Computed values

clean Rh(111) surface, surface Rh atom (bonded to 9 Rh, and to C and Al of the adsorbate; 0.2 Å above the adsorbate-free surface's top heavy atom) beside reacted AlMe2Cl (split into CH3AlCl (on Rh) and CH3 (on Rh)), coverage = 1.01/nm2 | r2SCAN on r2SCAN+rVV10 geometries (remark: other products may be lower) | Bader charge of Rh (ground state) -0.27 e | Bader charge of Rh (with the core hole, counting its charge) -0.33 e